Simulation summary

Task: estimate the a study of an altermagnet's splitting in HSE06 (with r2SCAN's k-mesh correction) result for LaO6RuSr2 [#4] (remark: from a coarse k-mesh).
Answer: mean altermagnetic splitting in HSE06 0.021 eV

Task: estimate the a study of an altermagnet's splitting in HSE06 (with r2SCAN+rVV10's k-mesh correction) result for OsO2F [P212121].
Answer: mean altermagnetic splitting in HSE06 0.016 eV

Q: What does a study of an altermagnet's splitting in HSE06 (with r2SCAN+U's k-mesh correction) give for brownmillerite-type Co2La2O5 (remark: from a coarse k-mesh)?
A: The mean altermagnetic splitting in HSE06 is 0.013 eV.

Task: estimate the a study of an altermagnet's splitting in HSE06 (with r2SCAN's k-mesh correction) result for O7P2Tc [#205] (remark: from a coarse k-mesh).
Answer: mean altermagnetic splitting in HSE06 0.008 eV

Q: What does a study of an altermagnet's splitting in HSE06 (with r2SCAN's k-mesh correction) give for CuLa2O6Ru [#11] (remark: from a coarse k-mesh)?
A: The mean altermagnetic splitting in HSE06 is 0.011 eV.

Q: What does a study of an altermagnet's splitting in HSE06 (with r2SCAN+rVV10's k-mesh correction) give for CuFe2O4Tl [#42] (remark: from a coarse k-mesh)?
A: The mean altermagnetic splitting in HSE06 is 0.077 eV.

Q: What does a test of r2SCAN+rVV10's magnetic order (no splitting calculated) give for F4TiTl [#15]?
A: The mean altermagnetic splitting in HSE06 is 0.000 eV.

Task: estimate the a test of r2SCAN's magnetic order (no splitting calculated) result for palladium(II) hexafluoropalladate(IV) [#167].
Answer: mean altermagnetic splitting in HSE06 0.000 eV